DFT results

crystal	symmetry	system	method	remark	result
cubic CrRuIrGa	F-43m	-	LDA	not the ground state	density of states within about 0.2 eV of the Fermi level 0.632 states/eV per atom; mean Fermi velocity 1.357 10⁵ m/s; spin polarisation near the Fermi level 93.78 %; largest spin moment on one atom 1.997 μB
orthorhombic Mo3Pd13	Amm2	-	HSE06	-	density of states within about 0.4 eV of the Fermi level 0.570 states/eV per atom
monoclinic PtSe2Br2	C2/m	-	optB88-vdW	doubtful: it includes the strain energy of another functional's geometry	formation energy -0.46 eV per atom
In7GaP5As3	P3m1	-	r2SCAN	-	lattice constant a 4.182 Å; lattice constant c 27.53 Å
tetragonal Fe13Co3	P4/mmm	-	PBEsol+DMFT	-	largest lasting moment of a d shell in the paramagnet 2.105 μB; largest instantaneous moment of a d shell 2.507 μB
tetragonal MnFePtNi3	P4mm	-	PBEsol	-	magnetic moment 1.36 μB per atom
(10-10)-oriented hexagonal Nb2CuAl3 surface	P6_3/mmc	4.4 Å slab	HSE06	-	theoretical band gap 0.00 eV
monoclinic Y2Sc3InN6	C2	-	DSH	-	theoretical widest gap near the Fermi level 2.020 eV; theoretical gap between filled and empty levels 2.020 eV
(010)-oriented monoclinic Pb5CdS6 surface	C2/m	6.2 Å slab	MACE-MPA-0 (machine-learned potential)	-	surface energy 0.40 J/m²
monoclinic CaHf11Al4N4	Cm	-	optB88-vdW	-	density of states within about 0.4 eV of the Fermi level 0.527 states/eV per atom
(11-20)-oriented trigonal BeZn2SeTe2 surface	P3m1	8.2 Å slab	HSE06	-	theoretical band gap 2.90 eV
YFe4As2	P42/mnm	(100) surface, 10.7 Å film	HSE06	-	density of states within about 0.2 eV of the Fermi level 0.264 states/eV per atom; spin polarisation near the Fermi level -25.14 %; largest spin moment on one atom 2.975 μB
(010)-oriented monoclinic Ga2Ge2O7 surface	C2/m	4.3 Å slab	r2SCAN	-	theoretical band gap 2.61 eV
rhombohedral Mn2AuC	R-3m	-	HSE03	-	density of states within about 0.2 eV of the Fermi level 0.335 states/eV per atom; spin polarisation near the Fermi level -43.86 %; largest spin moment on one atom 2.981 μB
triclinic Zr2Mo6S15Cl	P1	-	rVV10	-	density of states within about 0.4 eV of the Fermi level 0.281 states/eV per atom
rhombohedral Ca4RhAu3	R-3m	neutral Rh_{Au} (14-fold site), periodic cell with 32 atoms	HSE06	-	density of states within about 0.4 eV of the Fermi level 0.360 states/eV per atom
tetragonal Ga2S3	I4_1md	Ge_{Ga}, 1/16 substitution	HSE06	-	substitution energy 2.33 eV
Zr3MoVRuSi3	Pm	-	r2SCAN	-	density of states within about 0.4 eV of the Fermi level 0.494 states/eV per atom; spin polarisation near the Fermi level -28.63 %; largest spin moment on one atom 1.799 μB; energy of mixing from Zr3MoRu2Si3 and Zr3MoV2Si3 in the Amm2 structure 15.35 meV/atom
tetragonal Zr2FePtSb2	I-42d	-	r2SCAN	-	formation energy -0.84 eV per atom
TiNb2Si2	P4/mbm	(100) surface, 10.0 Å film	HSE06	-	density of states within about 0.2 eV of the Fermi level 0.550 states/eV per atom
tetragonal CaMgIn	P4/nmm	-	BEEF-vdW	doubtful	density of states within about 0.2 eV of the Fermi level 0.483 states/eV per atom
EuGa4	I4/mmm	neutral Ga interstitial, 25-atom cell, Ga-rich	HSE06	doubtful: it includes the strain energy of another functional's geometry	formation energy 3.90 eV
monoclinic Hf2TiSnS8	C2/m	2D sheet, 1L nanosheet	HISS	-	theoretical smallest direct gap 2.018 eV; hole mass (harmonic mean over directions) 0.411 m_e
orthorhombic SrSc2O4	Cmcm	neutral Vac_{Sc}, periodic cell with 42 atoms	BLYP	-	net spin moment of the cell 2.997 μB; largest spin moment on one atom 0.584 μB
monoclinic Fe5Co6Al	C2/m	-	PBEsol	-	magnetic moment 1.92 μB per atom
(10-10)-oriented trigonal MgY2Rh3 surface	P-3m1	8.1 Å slab	r2SCAN	-	theoretical band gap 0.00 eV
orthorhombic NaUO3	Pnma	N_{O} (4-fold site), 1/24 substitution	PBEsol+U	-	theoretical gap between filled and empty levels 0.000 eV
(10-11)-oriented rhombohedral Sc4Ir2Rh surface	R-3m	7.6 Å slab	r2SCAN	-	surface energy 1.76 J/m²
RuNi2Cu2	R-3m	(11-20) surface, 6.4 Å film	PBEsol+SOC	-	theoretical band gap 0.00 eV
(010)-oriented orthorhombic MnBiSe2Br surface	Pnma	8.0 Å slab	HSE06	not the ground state	surface energy 0.29 J/m²
hexagonal ScMn6GaGe5	P-6m2	neutral Mn_{Ge} (site 3 of 4), relative to the pure elements, supercell of 39 atoms	LDA	doubtful: it includes the strain energy of another functional's geometry	formation energy 2.58 eV
rhombohedral Cd5HgSe6	R3	Bi_{Se} (site 3 of 4), 1/12 substitution	PBEsol	doubtful: the moment doesn't fit the electron count, so bands are partly filled on this k-mesh	net spin moment of the cell 0.745 μB; largest spin moment on one atom 0.189 μB